Computed values

the aqueous cleavage of the Si-N bond of Si(NHSiH3)2(NH2)-NH2 (a cluster model of silicon nitride) by HF, 3 further explicit waters, etchant at 1 mol/L, associative path; ωB97M-V/SMD//B3LYP-D4 (remark: this method missed its lab check); ΔG of the reactant complex vs. separated reactants (25 °C) -1.0 kJ/mol; Gibbs free energy of the first transition state (Si-F bond formation) relative to the separated reactants at 25 °C 12.6 kJ/mol; free energy of intermediate 1 (adduct) at 25 °C with respect to the separated reactants -46.5 kJ/mol; relative free energy at 25 °C of the adduct formed as the second intermediate, with the sum of the isolated reactants set to zero -46.1 kJ/mol; Gibbs free energy change ΔG on going from the separated reactants to the second TS (Si–N scission) at 25 °C -27.4 kJ/mol; relative Gibbs energy of the post-reaction complex (25 °C, separated reactants as zero) -90.9 kJ/mol
(110) face of bare molybdenum, ordered monolayer of the amine C12H27N (R-NH2 → RNH2*, R = dodecyl), 4.09 molecules per nm², 2 per cell; BEEF-vdW on rev-vdW-DF2 geometries (remark: not checked against measurements); energy of reaction per attached molecule starting from the unfunctionalised substrate and the gas (negative if downhill) -1.37 eV; φ (uncoated substrate) 4.80 eV
the gas-phase dissociative ionization e⁻ + GaFBr → GaBr + F⁺ + 2 e⁻; r²SCAN-D4//ωB97X-D3(BJ) (remark: not checked against measurements); minimum energy thermochemically required for the reaction at 0 K 20.86 eV
free-standing 1T-PtSe$_{2}$ monolayer with Sb at the Se site; hybrid DFT (HSE06) (remark: a charge is only barely stable; such values missed their lab check); (+/0) charge transition level above the VBM 0.09 eV; (+/0) charge transition level below the CBM 1.89 eV; vacuum-referenced (+1/0) charge transition level -6.04 eV
the aqueous cleavage of the Si-O bond of Si(OH)3-OSi(OH)3 (a cluster model of SiO2) by F⁻, 3 further explicit waters, etchant at 1 mol/L, associative path; r²SCAN-D4/SMD//B3LYP-D4 (remark: this method missed its lab check; the change with temperature is unreliable); log10 of the pseudo-first-order Eyring rate constant per bond in s⁻¹ at 80 °C and 1 mol/L etchant 4.2
bare ruthenium(0001), reaction [C4H7O]* + Ru(chd)(CO)3 → [C4H7O]Ru(chd)(CO)2* + CO (Ru(chd)(CO)3 = tricarbonyl(1,3-cyclohexadiene)ruthenium) at a full inhibitor layer of butanal (bound by butanal → C4H7O* + ½ H2; 3.8 per nm²), 1.57 nm² cell, gas at 10 Pa; transition-state theory on r²SCAN+rVV10 (remark: not checked against measurements; an unconfirmed saddle; with estimated vibrations); log10 of the first-order pre-exponential factor for reaction of the adsorbed species in s⁻¹ at 250 °C 10.2; log10 of the rate constant from the adsorbed state in s⁻¹ at 250 °C -14.1
V_O complex with 2 N replacing 2 neighboring O, near the a-Al$_{2}$O$_{3}$/a-InGaZn$_{4}$O$_{7}$ interface, 0.2 Å into the amorphous Al2O3 from interface 1; hybrid DFT (HSE06) (remark: one site in one model); net spin moment, q = -1 1 μB; Hirshfeld spin moment of the Zn atom carrying the most spin, charge state -1 0.28 μB
amorphous InGaZnO_x (In/Ga/Zn molar ratio 2/1/2), O atom (neighbours Zn at 1.97 Å (which has 4 O), Zn at 2.03 Å (4 O), In at 2.20 Å (5 O), In at 2.23 Å (6 O); 2.71 Å from the defect) at interstitial H (charge -1; as H on metal; nearest metals In at 1.9 Å, In at 2.0 Å, Zn at 3.1 Å, Zn at 3.3 Å and Zn at 3.5 Å); HSE06 ΔSCF on r²SCAN geometries (remark: not checked against measurements; a learned potential made the glass; usually not the lowest form at this charge; includes a lasting rearrangement of the glass; without the cell's charged background, about 0.2 eV higher per unit of positive charge); ΔBE(O 1s) relative to the O mean in the defect-free film -0.38 eV
bixbyite In$_{2}$O$_{3}$, Bi-for-In substitution, on the In site with 6 O neighbours at a mean 2.19 Å, net spin 0 μB at charge +2 and 1 μB at charge +1, in a metastable form at charge +2; HISS (remark: this method missed its lab check); (2+/+) charge transition level above the VBM 2.26 eV; (2+/+) charge transition level below the CBM 1.29 eV
melt-quenched amorphous InGaZnO$_{4}$ (quench rate 270 K/ps), Zn atom (bonded to 3 O; 3.20 Å from the defect) at interstitial H (charge -1; as H on metal; nearest metals In at 1.8 Å, Zn at 2.0 Å, Zn at 2.5 Å, Ga at 3.2 Å and Zn at 3.2 Å); DFT (r2SCAN) (remark: not checked against measurements; a learned potential made the glass; usually not the lowest form at this charge; includes a lasting rearrangement of the glass; without the cell's charged background, about 0.2 eV higher per unit of positive charge; with the core hole its sign may differ); Zn 1s BE shift (initial state only) vs. mean Zn BE of the defect-free film 0.61 eV; change in the atom's initial-state Zn 1s binding energy on introducing the defect -0.09 eV
GaN (space group P6$_{3}$mc, no. 186), N-site As at a c-type TSD, Burgers vector [0001], line along [0001], lowest core structure found, one defect per 10.4 Å of line; HSE06 on r²SCAN geometries (remark: not checked against measurements); most stable charge state at the dislocation core with the Fermi level at mid-gap 2 e; equilibrium charge state q in the bulk for E$_{F}$ = E$_{VBM}$ + E$_{g}$/2 0.00 e; charge transition level ε(+2/+1) at the dislocation core, relative to the bulk VBM 1.62 eV; charge transition level ε(+1/0) at the dislocation core, relative to the bulk VBM 1.89 eV; (+1/0) transition level above the bulk valence band maximum for the defect in bulk material 0.36 eV
EI fragmentation Rh(SiH$_{3}$)(CO)$_{2}$ + e⁻ → [SiH$_{3}$]⁺ + Rh(CO)$_{2}$ + 2e⁻ (gas phase); CCSD(T)//ωB97X-D3(BJ) (remark: not checked against measurements); minimum energy thermochemically required for the reaction at 0 K 11.10 eV
an isolated pair of neutral N and Co atoms, lowest electronic state found, relative to the separate atoms; scalar-relativistic r²SCAN (remark: not checked against measurements; r2SCAN's free Co atom has a configuration that isn't the lowest in CCSD(T)); interatomic potential at 0.6 Å 194.0 eV; interatomic potential at 0.7 Å 101.0 eV; interatomic potential at 0.8 Å 54.47 eV; interatomic potential at 0.9 Å 29.66 eV; interatomic potential at 1 Å 15.43 eV; interatomic potential at 1.1 Å 6.949 eV
toluene adsorbed on hydroxylated α-Al2O3(0001), with 15.3 bridging OH per nm², coverage 0.73 per nm², intact; ωB97M-V//r²SCAN+rVV10 (remark: not checked against measurements); adsorption energy, negative when adsorption is favourable -0.68 eV
adlayer of OH on the Si termination of NiSi$_{2}$(111), 1.15 nm² cell; rev-vdW-DF2 (remark: not checked against measurements; the surface itself rearranges); average formation energy per adsorbate at a coverage of 9.5 nm⁻², relative to gas-phase H$_{2}$O and H$_{2}$ -1.03 eV; average formation energy per adsorbate at a coverage of 11.3 nm⁻², relative to gas-phase H$_{2}$O and H$_{2}$ -1.01 eV
beta-Ga2O3 (space group C2/m), As on O's site, threefold (two tetrahedral Ga neighbors) O site, charge -1, As relaxed off the site; hybrid DFT (HSE06); distance r(As–Ga) to the 3 nearest Ga atoms adjacent to As or to its site before relaxation 2.24 Å; As–Ga bond-stretching force constant k (3 closest Ga among the neighbours of As and of its original site) 14.1 eV/Å²